{"formula": "CuPt-ordered InGaAs2(11-20) surface", "sg": "R3m, #160", "case": "10.6 Å slab", "xc": "HSEsol", "electron affinity (EA) [eV]": 4.02}
{"formula": "VCoSi", "sg": "F-43m, #216", "case": "neutral antisite silicon on the vanadium sublattice, 24-atom simulation cell, with respect to the elemental phases", "xc": "DFT (PBE)", "formation enthalpy [eV]": 0.98}
{"formula": "WMo3Se8", "sg": "Pmm2", "case": "Ta substituting for Mo (site 1 of 3), 1 in 6", "xc": "DFT-LDA", "theoretical maximum gap around the Fermi energy [eV]": 0.696, "theoretical occupied-unoccupied gap [eV]": 0.000}
{"formula": "Hf2ZrSe6", "case": "tantalum incorporated on the hafnium sublattice in a sheet, 25% Ta-doped", "xc": "DFT (PBEsol)", "remark": "doubtful", "total spin magnetic moment of the cell [μB]": 0.318, "largest single-site spin moment (m_max) [μB]": 0.092}